reaction Ru(C2H5)Cp(CO)2* → Ru(cyclo[CCHCHCHCH])(C2H5)(CO)2* + H* on Ru(0001) precovered with 7.5 H per nm², 1.59 nm² cell | rev-vdW-DF2 | C–H distance in the transition state, breaking bond 1.48 Å | magnitude of the imaginary frequency at the transition state in the rigid-slab approximation 830 cm^-1 | Bader charge on the adsorbate in the transition state (net) -1.00 e | ΔZPE‡ (forward) -0.18 eV
the reaction CH3OH* → CH2OH* + H* on Rh(211) | rev-vdW-DF2 | C–H distance in the transition state, breaking bond 1.45 Å | magnitude of the imaginary frequency at the transition state in the rigid-slab approximation 803 cm^-1 | Bader charge on the adsorbate in the transition state (net) 0.02 e | ΔZPE‡ (forward) -0.16 eV
reaction MoH2Cp2* → MoH2(cyclo[CCHCHCHCH])(Cp)* + H* on Mo(110) precovered with 11.4 NH per nm², 1.75 nm² cell | rev-vdW-DF2 (remark: the layer rearranges into a higher form than its reference, and a lower one may exist; the barrier may be too low, as DFT didn't follow the whole path) | C–H distance in the transition state, breaking bond 1.63 Å | magnitude of the imaginary frequency at the transition state in the rigid-slab approximation 262 cm^-1 | Bader charge on the adsorbate in the transition state (net) -1.06 e | ΔZPE‡ (forward) -0.25 eV
CH₃CH(ads) → CH₂CH(ads) + H(ads) on the Ir(111) surface | rev-vdW-DF2 | C–H distance in the transition state, breaking bond 1.50 Å | magnitude of the imaginary frequency at the transition state in the rigid-slab approximation 725 cm^-1 | Bader charge on the adsorbate in the transition state (net) -0.10 e | ΔZPE‡ (forward) -0.11 eV